Computed values

Compound & Space group & Case & Theory & Remark & Result \\
\hline
In4P3As & R3m & In_P⁰ (site 1 of 3), 32-atom simulation cell & DFT-PBE & - & calculated HOMO-LUMO gap 0.000 eV \\
Ag3In4Sb & Pm & - & DFT (LDA) & - & DOS within ~0.4 eV of E_F 0.364 states/eV per atom \\
Sn2GeSi3N8 & Pm & V_N⁰ (site 1 of 8), 28-atom simulation cell & DFT-PBE & doubtful: the moment doesn't fit the electron count, so bands are partly filled on this k-mesh & M_tot per cell 0.791 Bohr magnetons; maximum local spin moment 0.120 Bohr magnetons \\
cubic ZnS & - & (110) surface plane, 3.8 Å thick film & PET-OMAD-S+D3(BJ) (machine-learned potential) & - & surface energy 0.68 J m-2 \\